First-principles data

At the r2SCAN+U level, T′-phase Nd2CuO4 shows a nearest neighbours (Cu–O) of 1.98 Å and a nearest neighbours (Nd–O) of 2.33 Å. At the r²SCAN level, NiAlON in P4/nmm, tetragonal shows a nearest neighbours (Al–N) of 1.84 Å, a nearest neighbours (Ni–N) of 1.90 Å and a nearest neighbours (Al–O) of 1.96 Å. According to r2SCAN+U, Co3O2F4 in P21/c, monoclinic has a nearest neighbours (Co–O) of 1.75 Å and a nearest neighbours (Co–F) of 2.00 Å. At the r²SCAN level, RbMnH3 in P63/mmc shows a nearest neighbours (Mn–H) of 1.91 Å and a nearest neighbours (Rb–H) of 3.06 Å. At the r2SCAN+rVV10 level, HfSe3 in Cmcm, orthorhombic shows a nearest neighbours (Se–Se) of 2.36 Å and a nearest neighbours (Hf–Se) of 2.71 Å. At the r2SCAN+U level, CdNp4O12 in C2/m, monoclinic shows a nearest neighbours (Np–O) of 2.05 Å and a nearest neighbours (Cd–O) of 2.26 Å. At the r²SCAN level, Tb3Au5Zn in Cmcm, orthorhombic shows a nearest neighbours (Au–Zn) of 2.67 Å and a nearest neighbours (Tb–Au) of 2.92 Å. At the r²SCAN level, CrPd6Te2 in I4mm, tetragonal shows a nearest neighbours (Pd–Te) of 2.62 Å, a nearest neighbours (Cr–Pd) of 2.73 Å and a nearest neighbours (Pd–Pd) of 2.76 Å. At the r²SCAN level, SrAl2Ge2 in I4/mmm, tetragonal shows a nearest neighbours (Al–Ge) of 2.58 Å and a nearest neighbours (Sr–Ge) of 3.39 Å. According to r2SCAN+U, NiTiTaO6 in P42nm, tetragonal has a nearest neighbours (Ni–O) of 1.92 Å, a nearest neighbours (Ti–O) of 1.92 Å and a nearest neighbours (Ta–O) of 1.94 Å. At the r2SCAN+rVV10 level, Rb2BaU2S7 in I4/mmm, tetragonal shows a nearest neighbours (U–S) of 2.45 Å, a nearest neighbours (Rb–S) of 3.32 Å and a nearest neighbours (Ba–S) of 3.50 Å. At the r²SCAN level, CaLa2F8 in C2/m, monoclinic shows a nearest neighbours (Ca–F) of 2.30 Å and a nearest neighbours (La–F) of 2.37 Å. At the r2SCAN+U level, TlBi2FeO6 in P21/c, monoclinic shows a nearest neighbours (Fe–O) of 2.03 Å, a nearest neighbours (Bi–O) of 2.20 Å and a nearest neighbours (Tl–O) of 2.28 Å. At the r²SCAN level, Sc4InBiN2 in P-6m2 shows a nearest neighbours (Sc–N) of 2.23 Å, a nearest neighbours (Sc–Bi) of 3.11 Å and a nearest neighbours (Sc–In) of 3.14 Å. At the r2SCAN+rVV10 level, Ba3Bi2Se6 in C2/m, monoclinic shows a nearest neighbours (Bi–Se) of 2.70 Å and a nearest neighbours (Ba–Se) of 3.10 Å. According to r2SCAN+rVV10, La2CoZnSb in P4/mmm, tetragonal has a nearest neighbours (Co–Zn) of 2.32 Å, a nearest neighbours (La–Co) of 2.59 Å and a nearest neighbours (La–Sb) of 3.48 Å.